bare bixbyite Y2O3(111), recoil ejection of O from the surface, topmost O, bonded to 3 Y atoms of the slab, initial velocity along the outward normal, 1.94 nm² supercell, T = 0 K
functional: DFT (r2SCAN)
mean length of its O-Y bonds to the surface (before the kick): 2.20 Å
Bader charge of the kicked O (before the kick): -1.43 e
mean Bader charge of the Y bonded to it (before the kick): 2.18 e